Computed values

compound; symmetry; case; method; remark; result
PdGa₅; No. 140; r2SCAN-relaxed structure; r2SCAN + SOC + Boltzmann transport with a constant mean free path; "the same calculation in r2SCAN missed its lab check; so anisotropic that a polycrystal's value can lie far from the mean"; "295 K ordinary Hall coeff. (low field, B along a, − for electrons, + for holes) 2.93 ×10⁻¹⁰ m³/C; ordinary Hall coefficient R0 in the low-field limit (T = 295 K, H ∥ c, negative for electrons) 1.78 ×10⁻¹⁰ m³/C; direction-averaged ordinary low-field Hall coefficient RH at 295 K (negative for electrons) 2.55 ×10⁻¹⁰ m³/C"
gas-phase dissociative electron capture by [AlF₃(thf)] producing a free F atom and [AlF₂(thf)]⁻ in the form of a weakly bound ion–molecule complex; -; thf: tetrahydrofuran; ωB97M-V//ωB97X-D3(BJ); not checked against measurements; thermodynamic energy threshold E_thr at 0 K 5.88 eV
an extra Sn atom in amorphous Cu50Ta50; -; relaxed from the largest voids, mean over sites; PBEsol on r2SCAN geometries; "not checked against measurements; a learned potential made the glass"; formation energy with μ_Sn = E(bulk Sn) 0.57 eV
amorphous In-Ga-Zn oxide (In:Ga:Zn = 2:1:1); -; "O atom (bonded to 2 In and 2 Zn; 2.80 Å from the defect) at an O vacancy (charge +2; the missing O was bonded to 2 In and 1 Ga; nearest metals In at 2.2 Å, Ga at 2.7 Å, Zn at 2.7 Å, In at 2.7 Å and Zn at 3.0 Å)"; r²SCAN; "such values missed their lab check; a learned potential made the glass"; "¹⁷O NMR quadrupolar coupling parameter C_Q -2.65 MHz; EFG asymmetry parameter η 0.42"
w-aluminum nitride; -; Al-on-N antisite defect, charge 0, spin 1, about C3v symmetry, nucleus: Al with 3 N at 1.86 to 1.87 Å and 1 Al at 2.32 Å, 2.32 Å from the atom with the most spin, mean of 3 alike; PBEsol on HSE06 geometries; the isotropic part lacks core polarization; "isotropic ²⁷Al HFCC 104 MHz; axial part b of the aluminum-27 hyperfine interaction (A∥ = A_iso + 2b) 12.9 MHz"
amorphous indium gallium zinc oxide with an atomic ratio of In:Ga:Zn = 1:2:1; -; O atom (bonded to 2 Ga and 1 Zn at 1.87 to 1.96 Å), defect-free, melt-quenched sample 4; r²SCAN; "such values missed their lab check; a learned potential made the glass"; "¹⁷O NMR quadrupolar coupling parameter C_Q 4.65 MHz; EFG asymmetry parameter η 0.11"
alpha-quartz silica; -; Si-site Al paired with O-site F, charge +1, spin 1/2, about C1 symmetry, nucleus: F with 1 Si at 1.68 Å and 1 Al at 1.81 Å, part of the defect, 2.77 Å from the atom with the most spin; PBEsol on HSE06 geometries; HSE06, which gave the structure, may spread the hole too far; atomic spin population (Voronoi partitioning) -0.001 electrons
amorphous indium gallium zinc oxide with an atomic ratio of In:Ga:Zn = 10:1:1; -; In atom (bonded to 5 O at 2.08 to 2.23 Å) (the higher in coupling of 2 such), defect-free, melt-quenched sample 4; r²SCAN; "such values missed their lab check, which had only other elements; a learned potential made the glass"; "¹¹⁵In nuclear quadrupole coupling constant (C_Q) 273 MHz; EFG asymmetry parameter η 0.46"
gas-phase dissociative ionization e⁻ + Ru(acac)2(CO) → Ru(acac)2 + CO⁺ + 2 e⁻; -; acac: acetylacetonato; r2SCAN-D4//ωB97X-D3(BJ); not checked against measurements; thermodynamic energy threshold E_thr at 0 K 15.86 eV
strontium substituted on the hafnium site at the 180° domain wall on (010) in ferroelectric Pca2_1 Hf₀.₅Zr₀.₅O₂; -; X2^- mode changes sign across the DW, polar layers unshifted (locally Pbca), [001] layered cation ordering, q = -2, site (0, 0, 0) in the nonpolar reference cell, 1 defect/53 Å² of DW; HSE06 on r2SCAN+rVV10 geometries; "not checked against measurements; uncorrected for its images' field, which can attract the wall"; "Eb to the domain wall (positive if attractive) 0.114 eV; absolute energy difference between the two domains 0.000 eV"
Si(110) surface with each topmost Si atom capped by one hydrogen atom; -; aniline adsorbed, 1.25 nm² surface unit cell; r2SCAN+rVV10; -; minimum C(molecule)–H(surface) distance 2.67 Å
a free-standing (111) film of 5 cation layers cut from polar orthorhombic (Pca21) Hf0.5Zr0.5O2; -; polar axis c, Hf and Zr in alternate planes, with 1 H2O taken up on each face and 1 × (H⁺ taken off on the positive face and H⁺ added on the negative face) per 45 Å² cell; r2SCAN+rVV10; not checked against measurements; "effective coordination number (ECoN) of cation layer 1 from the positive polar face 6.0; effective coordination number (ECoN) of cation layer 2 from the positive polar face 6.7; effective coordination number (ECoN) of cation layer 3 from the positive polar face 6.8; effective coordination number (ECoN) of cation layer 4 from the positive polar face 6.8; effective coordination number (ECoN) of cation layer 5 from the positive polar face 6.3"